formula & case & functional & remark & s-orbital spin population in the atom's PAW sphere [electrons] & on-site p spin magnetisation within the PAW radius [electrons] & d-projected spin population within the atomic PAW sphere [electrons] \\
\hline
amorphous InGaZnO₄ & In atom (neighbours O at 2.10, 2.13, 2.15, 2.23, 2.26 and 2.40 Å; nearest metal Zn at 3.07 Å; 4.02 Å from the defect) at an O vacancy holding one H (charge 0; as H on metal; the missing O was bonded to 1 In, 1 Ga and 1 Zn; nearest metals Ga at 1.6 Å, In at 1.8 Å, Ga at 2.6 Å, Ga at 3.5 Å and Ga at 3.6 Å) & LAK on r²SCAN geometries & a learned potential made the glass; the structure isn't a minimum in HSE06; this form is never the stable one in HSE06 & 0.002 & 0.002 & 0.001 \\